CsKRb2Mg4P4 (I4mm), -1% biaxial strain in the (100) plane by DFT (PBEsol) -> elastic strain energy 1.082 meV atom⁻¹, direction-averaged in-plane stress σ<sub>ip</sub> (positive for tension) -0.676 GPa
monoclinic AlBa<sub>4</sub>GaTe<sub>8</sub> (Pm) by DFT (LDA) (remark: doubtful: it includes the strain energy of another functional's geometry) -> mixing energy relative to Ba<sub>2</sub>AlTe<sub>4</sub> and Ba<sub>2</sub>GaTe<sub>4</sub> in the P21/m structure -0.010 meV atom⁻¹